Calculated properties

compound & space group & system & theory & remark & computed band gap [eV] & measured \\
\hline
Nb7 Ti1 & I4/mmm & - & HSEsol & - & 0.00 & Nb0.875Ti0.125 (alloy, Im-3m): band gap 0 eV (a metal, no gap) \\
Y5NiSe4 & I4/m & +2.4% biaxial strain in the (001) plane, other dimensions held & HISS & - & 0.00 & - \\
Ag1 Au3 Pb4 & R3m & - & DFT (PBEsol) & - & 0.00 & - \\
GeH$_4$ (monogermane) & I$\bar{4}$3m & - & B3PW91 & - & 9.67 & - \\
Ag2 Cd1 Pb1 S1 Se3 & Amm2 & - & DFT (PBEsol) & - & 0.00 & - \\
AlPO$_4$ (aluminium orthophosphate) & P6$_2$22 & - & hybrid DFT (HSE06) & - & 7.46 & AlPO4 (phase not stated): optical gap 8.1 eV \\
Cu2 O5 Sr2 & Pbam & under uniaxial strain of -2.4% in the [100] direction & HSEsol & doubtful & 0.40 & - \\
Ir1 Mg1 Sc2 & P4/mmm & (110) in-plane biaxial strain of +0.5% & vdW-DF-C09 & - & 0.00 & - \\